[r2SCAN] Pt₂S₃Tl (space group P3̄m1), evaluated at temperature T = 600 K: κ-weighted median phonon group velocity for transport along the least conductive direction = 0.73 km/s, median lifetime of the phonons responsible for heat conduction along the hardest heat-flow direction = 10 ps
[r2SCAN] B₂O₅SrZn (space group C2): dimensionless Fröhlich coupling strength for electrons = 2.71, conduction-band polaron binding energy = 148 meV, electron polaron effective mass = 0.88 mₑ, mean longitudinal optical phonon energy = 53 meV
[PBEsol+U] Ba₅Ir₂O₁₀ (space group C222₁): high-frequency relative permittivity = 9.81, lattice contribution to the static dielectric constant = 16.9, refr. index = 3.13, birefringence Δn = 0.245, reflectance in the transparent region below the gap = 0.266, optical polarizability = 47.9 Å³ per formula unit
[r2SCAN] BiFO₆Ta₂ (space group Imma): average electronic dielectric constant = 5.01
[r2SCAN] N₃PSi (space group P2₁): elastic constant C46 = -6.1 GPa
[r2SCAN] BCo₂ (space group I4/mcm): ∂P_a/∂T at constant strain at 300 K = 9.0 MPa/K, thermal pressure coefficient along the b axis at 300 K = 9.0 MPa/K, ∂P_c/∂T at constant strain at 300 K = 5.7 MPa/K
[r2SCAN] Fe3AlSi2 (space group P4/mmm): phonon energy at which the cumulative resistivity at 77 K reaches 50% of its total = 28 meV
[HSE06 + spin-orbit coupling] BrCaH (space group P4/nmm), electron carriers: absolute Seebeck coefficient S(T = 900 K) at doping level N = 1e+18 cm⁻³ = -682 μV/K, absolute Seebeck coefficient S(T = 900 K) at doping level N = 1e+19 cm⁻³ = -484 μV/K, absolute Seebeck coefficient S(T = 900 K) at doping level N = 1e+20 cm⁻³ = -289 μV/K, absolute Seebeck coefficient S(T = 900 K) at doping level N = 1e+21 cm⁻³ = -121 μV/K